DFT results

With r2SCAN+D3(BJ), we obtain for SiSSe (C2/m) (under 2 GPa) (remark: without LO-TO splitting) a highest optical phonon frequency at Γ of 585 1/cm.